First-principles data

AgCdGaTe3 [Cc, No. 9] by DFT-PBEsol => ΔEf -0.3 eV/atom
(11-20) HgZn4STe4 surface [R3m, No. 160], d_slab = 8.5 Å by hybrid DFT (HSE06) => ionization potential 5.8 eV
KAcCl4 [P4/mmm, No. 123], neutral point defect H_{i}, periodic cell with 24 atoms by r2SCAN+D3(BJ) => total spin magnetic moment of the cell 1 μB, max. atomic spin moment ms 0.879 μB
ZrRu2SiGe [I4mm, No. 107] by LAK => electronic DOS in a window of about ±0.4 eV centered on the Fermi energy 0.400 states/eV per atom
(11-20) Cu3Sn surface [P63/mmc, No. 194], d_slab = 11.0 Å by DFT-PBEsol => electron work function 4.6 eV
(1 0 0) ScNiAlN surface [P4/nmm, No. 129], d_slab = 9.9 Å by DFT (LDA) (remark: doubtful: it includes the strain energy of another functional's geometry) => E_surf 2.0 J/m²
(11-20) Hf2CSb surface [P63/mmc, No. 194], d_slab = 6.8 Å by BEEF-vdW => electron work function 4.1 eV
Al5In3 [Amm2, No. 38] by hybrid DFT (HSE06) (remark: doubtful: it includes the strain energy of another functional's geometry) => ΔEf 0.2 eV/atom
SrBi2ZrO6 [R3], neutral Zr vacancy, 40-atom cell, from the pure elements by hybrid DFT (HSE06) => ΔEf 12.3 eV
wolframite-type ScNbO4 [P2/c], Li substituting for Sc, 1 in 8 by DFT (r2SCAN) => substitution energy 9.4 eV
Cs2GeSe4 [P-1, No. 2], neutral point defect Xe_{i}, 28-atom simulation cell, with respect to the elemental phases by DFT-PBEsol => ΔEf 1.2 eV
TiCuAl4 [I4/mmm, No. 139], point defect W_{Ti}, 1 out of 4 by DFT (r2SCAN) => electronic DOS in a window of about ±0.4 eV centered on the Fermi energy 0.557 states/eV per atom
MoNi2Si2 [P4/mbm], neutral Ni-on-Mo antisite, 30-atom cell by DFT (r2SCAN) => mean outward relaxation of the nearest neighbours around the defect 0.002 angstrom, maximum change in position of a host atom 0.138 angstrom
Y2Au [Pnma, No. 62], point defect Pd_{Au}, 1 out of 8 by r2SCAN-L (remark: doubtful: it includes the strain energy of another functional's geometry) => substitution energy 0.1 eV
LaCoAl [C2/m, No. 12] by WC (remark: doubtful: it includes the strain energy of another functional's geometry) => ΔEf -0.4 eV/atom
MgCr5Te8 [F-43m, No. 216] by optB88-vdW => electronic DOS in a window of about ±0.4 eV centered on the Fermi energy 0.290 states/eV per atom, spin polarization near the Fermi level 89.85 %, max. atomic spin moment ms 4.024 μB
LaY4Al5 [P4/mmm], (101) surface, 10.6 Å film by r2SCAN+SOC => electronic DOS in a window of about ±0.2 eV centered on the Fermi energy 0.652 states/eV per atom
Ca2Cu4ZnGe3 [P-4m2] by DFT-PBEsol => a-axis lattice constant 4.096 angstrom, unit-cell parameter c 9.993 angstrom
(10-10) ScCu3Ga2 surface [P63/mmc, No. 194], d_slab = 10.7 Å by HISS => electronic DOS in a window of about ±0.2 eV centered on the Fermi energy 0.322 states/eV per atom
Sc4Rh2PtGa [R-3m, No. 166] by SG4 => electronic DOS in a window of about ±0.4 eV centered on the Fermi energy 0.562 states/eV per atom
Hf2ZrV2Se10 [C2/m, No. 12] by HSE06+D3(BJ) => electronic DOS in a window of about ±0.4 eV centered on the Fermi energy 0.228 states/eV per atom, spin polarization near the Fermi level 38.89 %, max. atomic spin moment ms 1.675 μB
La2CoCuO6 [R-3, No. 148], neutral point defect Co_{Cu}, 40-atom simulation cell, with respect to the elemental phases by DFT (r2SCAN) (remark: doubtful: the cells may be in different spin or electronic states, so their differences needn't come from the stated change) => ΔEf -1.3 eV
(1 0 0) Rh2PtIn surface [I4/mmm, No. 139], d_slab = 8.0 Å by DFT (r2SCAN) => electron work function 4.9 eV
Ti2Sn [P63/mmc, No. 194], point defect Pd_{Sn}, 16.7% Pd substitution by HSE12 => electronic DOS in a window of about ±0.4 eV centered on the Fermi energy 0.544 states/eV per atom